LAK on r²SCAN geometries run on a-InGaZnO (In:Ga:Zn = 3:1:1), O atom (bonded to 3 In; 3.76 Å from the defect) at interstitial H (charge +1; as a hydroxyl; nearest metals In at 2.6 Å, In at 2.7 Å, Zn at 2.9 Å, In at 2.9 Å and In at 3.1 Å) (remark: such values missed their lab check; a learned potential made the glass) finished: ¹⁷O quadrupole coupling constant (C_Q) = 4.47 MHz